{"formula": "ScAlO3 perovskite", "sg": "Pnma", "observed": "density = 4.28 g/cm³ (perovskite)", "xc": "DFT-r2SCAN", "density [g/cm³]": 4.29, "energy above competing phases [meV/atom]": 14, "cohesive energy [eV/atom]": 6.80}
{"formula": "LiMg2InS4", "sg": "P2/m", "xc": "DFT-r2SCAN", "magnetic moment [μB per atom]": 0.00}
{"formula": "Ba₂AsBr", "sg": "R3̄m", "xc": "DD-r2SCANH with spin-orbit coupling", "excess of the least direct gap over the band gap by DD-r2SCANH [eV]": 0.01}
{"formula": "LiMn₂Ni₂P₁₂", "sg": "P2₁/m", "xc": "DFT-r2SCAN", "volume [Å³ per atom]": 14.0}